First-principles data

According to DD-PBE0 on HSE06 geometries, the H(i)–Y(Zr) pair in HfO4Zr in Pc (polar orthorhombic phase, Hf and Zr in alternate (001) planes, charge +1, spin 1/2, about C1 symmetry, nucleus: Y with 8 O at 2.14 to 3.02 Å and 1 H at 2.74 Å, part of the defect, 2.4 Å from the atom with the most spin) (remark: a lower, rearranged state exists; the isotropic part lacks core polarization) has a ⁸⁹Y isotropic hyperfine coupling constant of 0.96 MHz and an A_dip(⁸⁹Y) (A∥ = A_iso + 2A_dip) of -0.56 MHz.
At the LC-ωPBE-D3(BJ)/SMD//B3LYP-D4 with no outer waters level, the aqueous conversion of [Ni(H2PO4)3(H2O)3]⁻ (octahedral, triplet, ligand bound by 3 phosphoryl O, protonated at phosphoryl O ×6) to [Ni(H2PO4)3(H2O)2]⁻ (octahedral, triplet, ligand bound by 4 phosphoryl O, protonated at phosphoryl O ×6) (balanced by liquid water; ligand, in any protonation state: phosphate) (remark: not checked against measurements) shows a standard free energy change ΔG° at 25 °C of 10.9 kJ mol⁻¹.
According to HISS, V_O near the a-La2O3/a-HfO2 interface (1.2 Å from interface 1 in a-La2O3, coordinated by 1 Hf and 3 La) (remark: one site in one model; includes a wider rearrangement of the stack; not converged with the cell's size; a lower structure may be missing; the same calculation in HSE06 missed its lab check) has an effective correlation energy U_eff at charge state +1 of 0.22 eV.
According to DFT (PBEsol), P42/nmc tetragonal Hf0.5Zr0.5O2 containing 6.25% calcium and 12.5% tantalum on the metal sites (fully relaxed, single Hf13Zr13Ta4Ca2O64 SQS) (remark: the same calculation in r2SCAN+rVV10 missed its lab check; the tetragonal cell is distorted, and is tetragonal only on average) has an energy relative to the polar o-phase (Pca2_1) of 30.7 meV per formula unit.
At the DD-PBE0 on HSE06 geometries level, the Ag(Si) defect in 3C-CSi (3C polytype, charge 0, spin 3/2, about Td symmetry, nucleus: C with 3 Si at 1.85 Å and 1 Ag at 2.14 Å, 2.14 Å from the atom with the most spin, mean of 4 alike) shows an isotropic ¹³C hyperfine coupling constant of 12.7 MHz, a dipolar part of the ¹³C hyperfine interaction, (A∥ − A_iso)/2 of 12.3 MHz and an atomic spin population (Voronoi partitioning) of 0.425 electrons.
According to LAK on r2SCAN geometries, an O atom (bonded to 3 Ga at 1.88 to 1.91 Å) (the higher in coupling of 2 such) in amorphous InGaO_x (In/Ga = 1/5) (pristine, quenched model 5) (remark: such values missed their lab check; a learned potential made the glass) has a ¹⁷O quadrupolar coupling constant C_Q of 6.21 MHz.
According to r2SCAN meta-GGA, N_O near the a-HfO2/a-InGaZn4O7 interface (1.9 Å into the amorphous InGaZn4O7 from interface 2, at a site bonded to 1 Ga + 1 In + 2 Zn, Fermi level at the VBM of amorphous InGaZn4O7, against N2 molecules and O2 molecules) (remark: one site in one model; includes a wider rearrangement of the stack; not converged with the cell's size; not checked against measurements) has a ΔEf, charge state +3 of 1.65 eV, a ΔEf, charge state +2 of 3.80 eV, a ΔEf, charge state +1 of 4.30 eV, a ΔEf, charge state 0 of 4.16 eV and a ΔEf, charge state -1 of 4.78 eV.
According to optB88-vdW//rev-vdW-DF2, Rh(MeCp)(chd) adsorbed on Rh(111) precovered with 10.2 H per nm² (1.57 nm² cell, chd: 1,3-cyclohexadiene) (remark: the same calculation in rev-vdW-DF2 missed its lab check on clean surfaces) has an E_ads (negative if bound) of -1.28 eV and an adsorption energy relative to that on the clean surface (positive = destabilized) of 0.09 eV.
At the HSE06-D3(BJ)//r2SCAN+rVV10 level, the etch step H(g) → H (on the site's neighbour Ge), with the surface's Ge-Ge parted (the first reaction of H• near the Ge-Ge back bond of (*Ge)3GeF) on F-terminated Ge(111) (one F per surface Ge atom) (simulation cell of 1.25 nm²) (remark: a state is metallic, and so sensitive to the k-mesh; its electronic state is in doubt; its k-points omit Γ, so the gap may be too wide) shows a theoretical bandgap of the thin slab with surface states in the adsorbed-product configuration of 0.00 eV.
According to PBEsol on rescaled r2SCAN geometries, a free-standing (001) slab, 0.45 nm thick, of AlCu3 in Pmmn (4-layer slab, symmetric Al/Cu termination with the cut plane 0.77 Å above the nearest Cu layer beneath it, a shorter than b) (remark: not checked against measurements) has an energy ΔE above the bulk crystalline phase (T = 0 K) of 0.519 eV/atom and an excess energy per unit nominal surface area at 0 K of 1.55 J/m2.
At the r2SCAN+rVV10//rev-vdW-DF2 level, SiH3SiH2 adsorbed on the PF3-precovered (4.3 nm⁻²), Co/Si-terminated CoSi(100) surface (in-plane cell area 1.17 nm²) (remark: the same calculation in rev-vdW-DF2 missed its lab check on clean surfaces; the slab's lower magnetic state isn't used) shows an energy of formation from SiH4(g) and H2(g) of -1.02 eV and an adsorption energy relative to that on the clean surface (positive = destabilized) of 1.78 eV.
At the transition-state theory with Eckart tunneling on PW6B95-D3(BJ)//ωB97X-D3(BJ) (ωB97X-V for some structures) level, the gas-phase conversion of WHCl4 to WH2Cl3 via protonolysis by H2 with release of HCl (remark: the same calculation in ωB97M-V missed its lab check on rates; strong spin-orbit coupling is left out) shows a log10 of the high-pressure-limit rate constant (cm³ molecule⁻¹ s⁻¹) at 100 °C of -25.3, a log10 of the high-pressure-limit rate constant (cm³ molecule⁻¹ s⁻¹) at 200 °C of -22.5, a log10 of the high-pressure-limit rate constant (cm³ molecule⁻¹ s⁻¹) at 300 °C of -20.6 and a log10 of the high-pressure-limit rate constant (cm³ molecule⁻¹ s⁻¹) at 400 °C of -19.3.